CH3NCH2 adsorbed on Al-terminated RuAl(100) was studied in rev-vdW-DF2 (remark: this method missed its lab check on binding energies), where its G_ads (harmonic), 10 Pa, 200 °C equals -0.29 eV, its G_ads (harmonic), 10 Pa, 300 °C equals -0.02 eV and its G_ads (harmonic), 10 Pa, 400 °C equals 0.25 eV.
WOI4* on Si-terminated t-WSi2(112) was studied in optB88-vdW//rev-vdW-DF2 (remark: the same calculation in rev-vdW-DF2 missed its lab check on binding energies; the surface itself rearranges; some starts fell apart, so it may be short-lived), where its G_ads (harmonic), 10 Pa, 200 °C equals -2.17 eV, its G_ads (harmonic), 10 Pa, 300 °C equals -1.88 eV and its G_ads (harmonic), 10 Pa, 400 °C equals -1.59 eV.
SiF3CH3* on the Ni-terminated δ-Ni2Si(100) surface (axes b < a < c) was studied in r2SCAN+rVV10//rev-vdW-DF2 (remark: the same calculation in rev-vdW-DF2 missed its lab check on binding energies), where its G_ads (harmonic), 10 Pa, 200 °C equals 0.55 eV, its G_ads (harmonic), 10 Pa, 300 °C equals 0.78 eV and its G_ads (harmonic), 10 Pa, 400 °C equals 1.01 eV.
Within rev-vdW-DF2, SiCl4 adsorbed on Si-terminated MnP-type RhSi(011) (axes b < a < c) (remark: this method missed its lab check on binding energies) is found to have a G_ads (harmonic), 10 Pa, 200 °C of 0.74 eV, a G_ads (harmonic), 10 Pa, 300 °C of 0.97 eV and a G_ads (harmonic), 10 Pa, 400 °C of 1.19 eV.
Within r2SCAN+rVV10//rev-vdW-DF2, W(110) with adsorbed SiBr2(CH3)2 (remark: the same calculation in rev-vdW-DF2 missed its lab check on binding energies) is found to have a G_ads (harmonic), 10 Pa, 200 °C of 0.22 eV, a G_ads (harmonic), 10 Pa, 300 °C of 0.47 eV and a G_ads (harmonic), 10 Pa, 400 °C of 0.72 eV.
Within r2SCAN+rVV10//rev-vdW-DF2, Al(CH3)F2 on Al-terminated Al3Ti(110) (remark: the same calculation in rev-vdW-DF2 missed its lab check on binding energies) is found to have a G_ads (harmonic), 10 Pa, 200 °C of -0.80 eV, a G_ads (harmonic), 10 Pa, 300 °C of -0.54 eV and a G_ads (harmonic), 10 Pa, 400 °C of -0.28 eV.
CH3CH2OH adsorbed on Rh(111) was studied in optB88-vdW//rev-vdW-DF2 (remark: the same calculation in rev-vdW-DF2 missed its lab check on binding energies), where its G_ads (harmonic), 10 Pa, 200 °C equals 0.39 eV, its G_ads (harmonic), 10 Pa, 300 °C equals 0.63 eV and its G_ads (harmonic), 10 Pa, 400 °C equals 0.87 eV.
Mo(110) with adsorbed HCHO was studied in rev-vdW-DF2 (remark: this method missed its lab check on binding energies), where its G_ads (harmonic), 10 Pa, 200 °C equals -1.12 eV, its G_ads (harmonic), 10 Pa, 300 °C equals -0.86 eV and its G_ads (harmonic), 10 Pa, 400 °C equals -0.60 eV.
atomic I adsorbed on Al-terminated γ-TiAl(110) was studied in optB88-vdW//rev-vdW-DF2 (remark: the same calculation in rev-vdW-DF2 missed its lab check on binding energies), where its G_ads (harmonic), 10 Pa, 200 °C equals -1.63 eV, its G_ads (harmonic), 10 Pa, 300 °C equals -1.42 eV and its G_ads (harmonic), 10 Pa, 400 °C equals -1.22 eV.
Al(EtCp)I2 adsorbed on Al/Ir-terminated IrAl(110) was studied in optB88-vdW//rev-vdW-DF2 (remark: the same calculation in rev-vdW-DF2 missed its lab check on binding energies), where its G_ads (harmonic), 10 Pa, 200 °C equals -1.90 eV, its G_ads (harmonic), 10 Pa, 300 °C equals -1.58 eV and its G_ads (harmonic), 10 Pa, 400 °C equals -1.26 eV.
Al(CH3)2Cl adsorbed on Al/Sc-terminated Al3Sc(111) was studied in rev-vdW-DF2 (remark: this method missed its lab check on binding energies; some starts fell apart, so it may be short-lived), where its G_ads (harmonic), 10 Pa, 200 °C equals -0.10 eV, its G_ads (harmonic), 10 Pa, 300 °C equals 0.16 eV and its G_ads (harmonic), 10 Pa, 400 °C equals 0.42 eV.
Within r2SCAN+rVV10//rev-vdW-DF2, Pt(111) with adsorbed SiF(CH3)3 (remark: the same calculation in rev-vdW-DF2 missed its lab check on binding energies) is found to have a G_ads (harmonic), 10 Pa, 200 °C of 0.49 eV, a G_ads (harmonic), 10 Pa, 300 °C of 0.71 eV and a G_ads (harmonic), 10 Pa, 400 °C of 0.93 eV.
Al(N(CH3)2)3 adsorbed on Al/Rh-terminated RhAl(110) was studied in optB88-vdW//rev-vdW-DF2 (remark: the same calculation in rev-vdW-DF2 missed its lab check on binding energies), where its G_ads (harmonic), 10 Pa, 200 °C equals -1.37 eV, its G_ads (harmonic), 10 Pa, 300 °C equals -1.06 eV and its G_ads (harmonic), 10 Pa, 400 °C equals -0.76 eV.
Within r2SCAN+rVV10//rev-vdW-DF2, H2 on Co/Si-terminated CoSi(100) (remark: the same calculation in rev-vdW-DF2 missed its lab check on binding energies; the slab's lower magnetic state isn't used) is found to have a G_ads (harmonic), 10 Pa, 200 °C of 0.17 eV, a G_ads (harmonic), 10 Pa, 300 °C of 0.37 eV and a G_ads (harmonic), 10 Pa, 400 °C of 0.57 eV.
Ir(111) with adsorbed CH3CCH was studied in r2SCAN+rVV10//rev-vdW-DF2 (remark: the same calculation in rev-vdW-DF2 missed its lab check on binding energies), where its G_ads (harmonic), 10 Pa, 200 °C equals -2.05 eV, its G_ads (harmonic), 10 Pa, 300 °C equals -1.78 eV and its G_ads (harmonic), 10 Pa, 400 °C equals -1.51 eV.
TiCl3 on N/Ti-terminated TiN(100) was studied in optB88-vdW//rev-vdW-DF2 (remark: the same calculation in rev-vdW-DF2 missed its lab check on binding energies), where its G_ads (harmonic), 10 Pa, 200 °C equals -1.99 eV, its G_ads (harmonic), 10 Pa, 300 °C equals -1.71 eV and its G_ads (harmonic), 10 Pa, 400 °C equals -1.43 eV.